Calculations on RuCoGeSi in Pmn2<sub>1</sub>, no. 31 with SevenNet-0 (machine-learned potential) yield a Hill-averaged shear modulus G<sub>H</sub> of 49.58 GPa, a Hill Young's modulus E<sub>H</sub> of 134.3 GPa, a Poisson's ratio (Hill) of 0.355, a speed of sound (longitudinal, polycrystalline) of 5.237 km s⁻¹, a polycrystalline transverse sound velocity of 2.485 km s⁻¹ and a Debye temperature from elastic constants of 349.7 K. With GFN1-xTB (tight binding), we obtain for PbSe in Fm-3m, no. 225 (at 4 GPa) a Hill-averaged shear modulus G<sub>H</sub> of 51.34 GPa, a Hill Young's modulus E<sub>H</sub> of 133.4 GPa, a C11 of 329.3 GPa, a C12 of 1.19 GPa, a C44 of 17.18 GPa and a Poisson's ratio (Hill) of 0.299. In the lab, PbSe (Fm-3m) at ambient pressure shows a shear modulus of 25.4 GPa and a Young's modulus of 64.8 GPa. In the lab, PbSe (cubic, Fm-3m) at ambient pressure shows a C12 of 19 GPa. In the lab, PbSe (rock salt, Fm-3m) at ambient pressure shows a C11 of 123.7 GPa (298 K), a C44 of 15.9 GPa (298 K) and a Poisson's ratio of 0.29 (ultrasonic sound velocity). Calculations on TiSi<sub>5</sub>N<sub>8</sub> in I-4, no. 82 with PET-OMat-S+D3(BJ) (machine-learned potential) yield a Hill-averaged shear modulus G<sub>H</sub> of 105.4 GPa, a Hill Young's modulus E<sub>H</sub> of 275.2 GPa, a C11 of 317.3 GPa, a C12 of 222.2 GPa, a C13 of 186.5 GPa and a C33 of 307.8 GPa. With SevenNet-0 (machine-learned potential), we obtain for ScGa2AlO6 in Cm a Hill-averaged shear modulus G<sub>H</sub> of 66.40 GPa and a Hill Young's modulus E<sub>H</sub> of 174.3 GPa. With PET-OMat-S (machine-learned potential), we obtain for TiPd5 in F-43m a Hill-averaged shear modulus G<sub>H</sub> of 55.23 GPa, a Hill Young's modulus E<sub>H</sub> of 148.2 GPa, a C11 of 218.2 GPa, a C12 of 124.5 GPa and a C44 of 61.67 GPa. Calculations on Pd<sub>2</sub>CoRuSi<sub>8</sub> in P2/m, no. 10 with PET-OMat-S (machine-learned potential) (remark: doubtful: it relaxed to a cell whose proportions differ from the given one's by over 8%) yield a Hill-averaged shear modulus G<sub>H</sub> of 38.24 GPa, a Hill Young's modulus E<sub>H</sub> of 105.1 GPa, a Poisson's ratio (Hill) of 0.374, a speed of sound (longitudinal, polycrystalline) of 5.894 km s⁻¹, a polycrystalline transverse sound velocity of 2.641 km s⁻¹ and a Debye temperature from elastic constants of 359.0 K. With GFN1-xTB (tight binding), we obtain for In6N5P in Cm a Hill-averaged shear modulus G<sub>H</sub> of 24.17 GPa, a Hill Young's modulus E<sub>H</sub> of 65.18 GPa, a Poisson's ratio (Hill) of 0.348, an empirically estimated Vickers hardness of 3.650 GPa, a speed of sound (longitudinal, polycrystalline) of 4.229 km s⁻¹ and a polycrystalline transverse sound velocity of 2.040 km s⁻¹. Calculations on Nb<sub>6</sub>CN<sub>5</sub> in C2/m, no. 12 with PET-OMAD-S (machine-learned potential) yield a Hill-averaged shear modulus G<sub>H</sub> of 138.5 GPa, a Hill Young's modulus E<sub>H</sub> of 358.8 GPa, a Poisson's ratio (Hill) of 0.295, a speed of sound (longitudinal, polycrystalline) of 7.577 km s⁻¹, a polycrystalline transverse sound velocity of 4.083 km s⁻¹ and a Debye temperature from elastic constants of 616.8 K. Calculations on Li3LaPAs in P3m1 with SevenNet-0 (machine-learned potential) yield a Hill-averaged shear modulus G<sub>H</sub> of 32.11 GPa, a Hill Young's modulus E<sub>H</sub> of 81.36 GPa, a C11 of 109.0 GPa, a C12 of 35.47 GPa, a C13 of 31.60 GPa and a C33 of 108.1 GPa. With DFT (PBE), we obtain for Rb2AgCrF6 in Fm-3m a Hill-averaged shear modulus G<sub>H</sub> of 14.96 GPa, a Hill Young's modulus E<sub>H</sub> of 40.45 GPa, a C11 of 67.28 GPa, a C12 of 34.74 GPa, a C44 of 14.14 GPa and a largest atomic spin magnetic moment of 2.818 μ_B. Calculations on ReNbB in Fmmm, no. 69 with SevenNet-l3i5 (machine-learned potential) yield a Hill-averaged shear modulus G<sub>H</sub> of 85.33 GPa and a Hill Young's modulus E<sub>H</sub> of 234.8 GPa. Calculations on ordered GaAs<sub>0.5</sub>Sb<sub>0.5</sub> in P3m1, no. 156 (on the lattice of Al2AsSb) with PET-OMat-S+D3(BJ) (machine-learned potential) yield a Hill-averaged shear modulus G<sub>H</sub> of 30.06 GPa, a Hill Young's modulus E<sub>H</sub> of 76.72 GPa, a C11 of 101.0 GPa, a C12 of 42.17 GPa, a C13 of 25.61 GPa and a C33 of 125.6 GPa. Calculations on CdCrTe2 in Cm with PET-OMat-S (machine-learned potential) (remark: not the ground state; doubtful) yield a Hill-averaged shear modulus G<sub>H</sub> of 8.11 GPa, a Hill Young's modulus E<sub>H</sub> of 22.71 GPa, a highest Γ-point phonon frequency of the simulation cell of 194.6 1/cm, a Poisson's ratio (Hill) of 0.401, a speed of sound (longitudinal, polycrystalline) of 3.050 km s⁻¹ and a polycrystalline transverse sound velocity of 1.242 km s⁻¹. Calculations on PtFe5 in Cmmm with EAM (force field) yield a Hill-averaged shear modulus G<sub>H</sub> of 91.85 GPa and a Hill Young's modulus E<sub>H</sub> of 242.2 GPa. With MACE-MPA-0+D3(BJ) (machine-learned potential), we obtain for PbSn<sub>2</sub>SiO<sub>8</sub> in C2, no. 5 a Hill-averaged shear modulus G<sub>H</sub> of 28.26 GPa, a Hill Young's modulus E<sub>H</sub> of 77.55 GPa, a Poisson's ratio (Hill) of 0.372, a speed of sound (longitudinal, polycrystalline) of 4.807 km s⁻¹, a polycrystalline transverse sound velocity of 2.170 km s⁻¹ and a Debye temperature from elastic constants of 303.4 K. Calculations on low cristobalite (SiO<sub>2</sub>) with non-SCC DFTB (tight binding) yield a Hill-averaged shear modulus G<sub>H</sub> of 43.00 GPa, a Hill Young's modulus E<sub>H</sub> of 67.86 GPa, an E − E(P3221) of 1.77 meV atom⁻¹, a Poisson's ratio (Hill) of -0.211, a speed of sound (longitudinal, polycrystalline) of 5.456 km s⁻¹ and a polycrystalline transverse sound velocity of 4.181 km s⁻¹. As measured, it has a shear modulus of 39.1 GPa (low cristobalite), a Young's modulus of 65.17 GPa (α-cristobalite, 298 K, isotropic aggregate average from single-crystal elastic constants) and a Poisson's ratio of -0.166 (α-cristobalite, 298 K, isotropic aggregate average from single-crystal elastic constants). As measured, SiO2 (amorphous, vitreous silica) has a transverse speed of sound of 3750 m/s (ultrasonics). As measured, SiO2 (quartz, P3121) has a longitudinal speed of sound of 6000 m/s (average over directions). Calculations on In5ScN6 in R3 with GFN1-xTB (tight binding) yield a Hill-averaged shear modulus G<sub>H</sub> of 27.89 GPa, a Hill Young's modulus E<sub>H</sub> of 74.88 GPa, a C11 of 131.0 GPa, a C12 of 72.21 GPa, a C13 of 49.42 GPa and a C33 of 115.8 GPa. Calculations on PbMgNa<sub>2</sub>O<sub>4</sub> in I-4m2, no. 119 (at 3 GPa) with MACE-MPA-0 (machine-learned potential) yield a Hill-averaged shear modulus G<sub>H</sub> of 62.01 GPa, a Hill Young's modulus E<sub>H</sub> of 152.3 GPa, a C11 of 202.0 GPa, a C12 of 50.21 GPa, a C13 of 54.28 GPa and a C33 of 132.8 GPa. Calculations on AlSc<sub>6</sub>N<sub>7</sub> in C2/m, no. 12 with SevenNet-0 (machine-learned potential) yield a Hill-averaged shear modulus G<sub>H</sub> of 106.6 GPa and a Hill Young's modulus E<sub>H</sub> of 270.6 GPa. Calculations on SnZrBa<sub>2</sub>O<sub>6</sub> in P4/mmm, no. 123 with MACE-MPA-0 (machine-learned potential) yield a Hill-averaged shear modulus G<sub>H</sub> of 82.25 GPa, a Hill Young's modulus E<sub>H</sub> of 206.5 GPa, a C11 of 259.4 GPa, a C12 of 78.08 GPa, a C13 of 80.83 GPa and a C33 of 267.4 GPa. With PET-OMat-S (machine-learned potential), we obtain for Al5As2Sb3 in R3m a Hill-averaged shear modulus G<sub>H</sub> of 31.14 GPa, a Hill Young's modulus E<sub>H</sub> of 78.55 GPa, a C11 of 99.98 GPa, a C12 of 33.62 GPa, a C13 of 28.74 GPa and a C33 of 111.6 GPa. With MACE-MPA-0 (machine-learned potential), we obtain for BC8 Si a Hill-averaged shear modulus G<sub>H</sub> of 49.95 GPa, a Hill Young's modulus E<sub>H</sub> of 119.9 GPa, a total energy with respect to the diamond structure of 139.6 meV atom⁻¹, a Poisson's ratio (Hill) of 0.200, an empirically estimated Vickers hardness of 7.542 GPa and a speed of sound (longitudinal, polycrystalline) of 7.255 km s⁻¹. When Si (Fd-3m) is measured, the shear modulus is 64.1 GPa, the Poisson's ratio is 0.28 (298 K) and the longitudinal speed of sound is 8.43 km/s (approximate, anisotropic). When Si (diamond, Fd-3m) is measured, the Knoop hardness is 1150 kgf/mm² (300 K). When Si (phase not stated) is measured, the Young's modulus is 165 GPa (melt-infiltrated phase in composite matrix, nanoindentation). With PET-MAD-S 1.6 (machine-learned potential), we obtain for ordered HgSe<sub>0.8</sub>Te<sub>0.2</sub> in I-4m2, no. 119 a Hill-averaged shear modulus G<sub>H</sub> of 12.51 GPa, a Hill Young's modulus E<sub>H</sub> of 34.29 GPa, a C11 of 67.47 GPa, a C12 of 26.16 GPa, a C13 of 39.80 GPa and a C33 of 51.26 GPa. With SevenNet-l3i5 (machine-learned potential), we obtain for VTa<sub>4</sub>C<sub>5</sub> in R-3m, no. 166 a Hill-averaged shear modulus G<sub>H</sub> of 159.6 GPa, a Hill Young's modulus E<sub>H</sub> of 410.4 GPa, a C11 of 529.2 GPa, a C12 of 205.8 GPa, a C13 of 235.0 GPa and a C33 of 465.3 GPa. With SevenNet-0 (machine-learned potential), we obtain for PtRuGeSi in Pmn2<sub>1</sub>, no. 31 a Hill-averaged shear modulus G<sub>H</sub> of 34.11 GPa, a Hill Young's modulus E<sub>H</sub> of 94.59 GPa, a Poisson's ratio (Hill) of 0.387, a speed of sound (longitudinal, polycrystalline) of 4.123 km s⁻¹, a polycrystalline transverse sound velocity of 1.774 km s⁻¹ and a Debye temperature from elastic constants of 240.9 K. Calculations on ordered Cd<sub>0.4</sub>Zn<sub>0.6</sub>S<sub>0.8</sub>Se<sub>0.2</sub> in R3m, no. 160 with Stillinger-Weber (force field) yield a Hill-averaged shear modulus G<sub>H</sub> of 33.90 GPa, a Hill Young's modulus E<sub>H</sub> of 89.14 GPa, a C11 of 132.7 GPa, a C12 of 56.27 GPa, a C13 of 53.53 GPa and a C33 of 130.5 GPa. Calculations on Al<sub>2</sub>FeMn in P4/mmm, no. 123 with PET-OMat-S (machine-learned potential) yield a Hill-averaged shear modulus G<sub>H</sub> of 87.76 GPa, a Hill Young's modulus E<sub>H</sub> of 220.7 GPa, a C11 of 242.2 GPa, a C12 of 99.14 GPa, a C13 of 125.3 GPa and a C33 of 186.1 GPa. Calculations on Cs<sub>2</sub>S in P6<sub>3</sub>/mmc, no. 194 with DFT (PBEsol) yield a Hill-averaged shear modulus G<sub>H</sub> of 7.61 GPa, a Hill Young's modulus E<sub>H</sub> of 20.09 GPa, a C11 of 35.05 GPa, a C12 of 27.08 GPa and a C13 of 7.93 GPa. Calculations on PtRu<sub>3</sub> in Pm-3m, no. 221 (on the lattice of Fe3Pt) with MACE-MPA-0 (machine-learned potential) yield a Hill-averaged shear modulus G<sub>H</sub> of 242.3 GPa, a Hill Young's modulus E<sub>H</sub> of 629.1 GPa, a C11 of 746.2 GPa, a C12 of 406.3 GPa, a C44 of 307.3 GPa and a Poisson's ratio (Hill) of 0.298. Calculations on Co<sub>9</sub>PtFeMn in P3m1, no. 156 with PET-OMat-S (machine-learned potential) yield a Hill-averaged shear modulus G<sub>H</sub> of 78.48 GPa, a Hill Young's modulus E<sub>H</sub> of 200.2 GPa, a C11 of 286.4 GPa, a C12 of 92.18 GPa, a C13 of 67.09 GPa and a C33 of 310.4 GPa. With PET-OMAD-S (machine-learned potential), we obtain for ordered Hf<sub>0.5</sub>Zr<sub>0.5</sub>N in P-6m2, no. 187 a Hill-averaged shear modulus G<sub>H</sub> of 149.3 GPa, a Hill Young's modulus E<sub>H</sub> of 369.8 GPa, a C11 of 444.8 GPa, a C12 of 148.9 GPa, a C13 of 119.5 GPa and a C33 of 458.1 GPa. With MACE-MPA-0+D3(BJ) (machine-learned potential), we obtain for ordered Ba<sub>0.5</sub>Sr<sub>0.5</sub>ZrO<sub>3</sub> in Fm-3m, no. 225 a Hill-averaged shear modulus G<sub>H</sub> of 90.05 GPa, a Hill Young's modulus E<sub>H</sub> of 227.3 GPa, a C11 of 316.0 GPa, a C12 of 80.65 GPa, a C44 of 75.20 GPa and a Poisson's ratio (Hill) of 0.262.